{"compound": "CuHg2As2O8", "space_group": "P-1", "method": "HSE06", "formation energy [eV per atom]": -0.9}
{"compound": "Sn2Si3", "space_group": "R3m", "method": "HSE06", "formation energy [eV per atom]": 0.1}
{"compound": "Ga4TeSe3", "space_group": "Pm", "method": "rVV10", "formation energy [eV per atom]": -0.5}
{"compound": "Sc2C", "space_group": "Fd-3m", "method": "rMS-RPBEl", "formation energy [eV per atom]": -0.5}
{"compound": "W2Ru3Ag3", "space_group": "Amm2", "method": "r2SCAN+SOC", "formation energy [eV per atom]": 0.5}
{"compound": "MgHgSi2P4", "space_group": "I-4", "method": "LDA", "remark": "doubtful: it includes the strain energy of another functional's geometry", "formation energy [eV per atom]": -0.3}
{"compound": "TaNiAl", "space_group": "Imma", "method": "PBEsol", "formation energy [eV per atom]": -0.5}
{"compound": "Mo3Cu", "space_group": "Cmmm", "method": "PBEsol", "formation energy [eV per atom]": 0.2}
{"compound": "Cd8S2Te5Se", "space_group": "P1", "method": "HSE06", "formation energy [eV per atom]": -0.7}
{"compound": "HfCu4Zn", "space_group": "F-43m", "method": "PBEsol+SOC", "formation energy [eV per atom]": -0.2}
{"compound": "Sr2WCO6", "space_group": "P-1", "method": "r2SCAN", "formation energy [eV per atom]": -1.8}
{"compound": "In4SnSb", "space_group": "P4/mmm", "method": "PBEsol", "formation energy [eV per atom]": 0.0}
{"compound": "Zr2MoPt", "space_group": "Fm-3m", "method": "LDA", "formation energy [eV per atom]": -0.6}
{"compound": "KMg4As3", "space_group": "P4/mmm", "method": "LDA", "formation energy [eV per atom]": -0.6}
{"compound": "Mg2B2C", "space_group": "C2/m", "method": "HSE06", "remark": "doubtful", "formation energy [eV per atom]": 0.4}
{"compound": "CsMgAuSeS", "space_group": "C2/m", "method": "LDA", "remark": "doubtful: it includes the strain energy of another functional's geometry", "formation energy [eV per atom]": -1.0}
{"compound": "Ti2Hf5C7", "space_group": "R3m", "method": "WC", "remark": "doubtful: it includes the strain energy of another functional's geometry", "formation energy [eV per atom]": -0.3}
{"compound": "TaNbRu4Ni2", "space_group": "I4/mmm", "method": "r2SCAN", "formation energy [eV per atom]": -0.3}
{"compound": "PtPdCoNi", "space_group": "Imma", "method": "PET-OMat-S (machine-learned potential)", "formation energy [eV per atom]": 0.0}
{"compound": "Pb6SSe3Te2", "space_group": "Pmm2", "method": "r2SCAN", "formation energy [eV per atom]": -0.6}
{"compound": "In4NPAs2", "space_group": "P-4m2", "method": "PET-OMAD-S (machine-learned potential)", "formation energy [eV per atom]": 0.0}
{"compound": "RbCdClBr2", "space_group": "P21/m", "method": "LDA", "remark": "doubtful: it includes the strain energy of another functional's geometry", "formation energy [eV per atom]": -1.5}
{"compound": "chalcopyrite CdGeP2", "method": "PBEsol", "formation energy [eV per atom]": -0.1, "measured": "formation enthalpy = -97.2 kJ/mol"}
{"compound": "V2TaSi2", "space_group": "P4/mbm", "method": "MACE-MPA-0 (machine-learned potential)", "formation energy [eV per atom]": -0.5}
{"compound": "Ba3CaFe2Se9", "space_group": "P3m1", "method": "LDA", "remark": "not the ground state; doubtful: it includes the strain energy of another functional's geometry", "formation energy [eV per atom]": -1.0}
{"compound": "Cd4Zn2Se3STe2", "space_group": "C2", "method": "optPBE-vdW", "formation energy [eV per atom]": -0.6}
{"compound": "Sr3In4O9", "space_group": "R32", "method": "r2SCAN", "formation energy [eV per atom]": -2.2}
{"compound": "In2GaAl2N5", "space_group": "Cm", "method": "WC", "remark": "doubtful: it includes the strain energy of another functional's geometry", "formation energy [eV per atom]": -0.8}
{"compound": "SrMg2Y", "space_group": "Fm-3m", "method": "TPSS", "formation energy [eV per atom]": 0.0}
{"compound": "Fe4Sn3", "space_group": "I4/mmm", "method": "r2SCAN+rVV10", "formation energy [eV per atom]": 0.2}
{"compound": "CsLi2F3", "space_group": "I4/mmm", "method": "r2SCAN", "formation energy [eV per atom]": -3.0}
{"compound": "TaNbW3", "space_group": "I4mm", "method": "r2SCAN", "formation energy [eV per atom]": -0.1}